First-principles data

(11-20)-oriented rhombohedral BaMgC2O6 surface in R-3m, no. 166, 7.5-Å-thick slab
functional: LDA
ionization potential: 6.70 eV

InGaSe2, Pb atom occupying an In lattice site in a sheet, 1 of 8 replaced
functional: r2SCAN+rVV10
remark: doubtful
ionization potential: 4.96 eV

Ga2Se3 in P6122, (0001) surface, 6.4 Å film
functional: HSE06@PBE
ionization potential: 6.24 eV

(11-20)-oriented hexagonal Ca2SbBr surface in P-6m2, no. 187, 7.9-Å-thick slab
functional: PBE+D3(BJ)
ionization potential: 3.85 eV

(100)-oriented β-gallium sesquioxide surface in C2/m, no. 12, 11.9-Å-thick slab
functional: PBE
ionization potential: 7.02 eV

(010)-oriented monoclinic Cd3SSeTe surface in Cm, no. 8, 6.6-Å-thick slab
functional: LDA
ionization potential: 5.75 eV

(11-20)-oriented rhombohedral KNaI2 surface in R-3m, no. 166, 4.7-Å-thick slab
functional: HSEsol
ionization potential: 6.39 eV

(11-20)-oriented rhombohedral GaAl3PAs3 surface in R3m, no. 160, 4.0-Å-thick slab
functional: PBE
ionization potential: 5.61 eV

Bi4O4Cl3Br in Amm2, sheet, 2 layers
functional: HSE06
ionization potential: 8.06 eV

monoclinic In2O3 (diindium trioxide) in C2/m, no. 12, (001) slab, 13.2-Å-thick slab
functional: PBEsol
ionization potential: 6.57 eV
measured: In2O3 (Ia-3): ionisation energy = 8.15 eV

(100)-oriented orthorhombic Ga5P2As3 surface in Imm2, no. 44, 3.9-Å-thick slab
functional: PBEsol
ionization potential: 5.35 eV

BiSbTe3, two-dimensional crystal
functional: PBEsol
ionization potential: 5.27 eV

AgCl (silver monochloride), (001) slab, roughly 11 angstroms thick
functional: LDA
ionization potential: 5.72 eV

GaS (gallium monosulfide), two-dimensional crystal
functional: r2SCAN
ionization potential: 6.46 eV

(010)-oriented orthorhombic lanthanum orthotantalate surface, 22.5-Å-thick slab
functional: PBE
ionization potential: 6.11 eV

(110)-oriented cubic aluminium antimonide surface, 11.0-Å-thick slab
functional: HSE06
ionization potential: 5.28 eV
measured: ionisation energy = 5.22 eV (single crystal, (110) face, 2e+17 carriers per cm³, 300 K, p-type, photoemission threshold)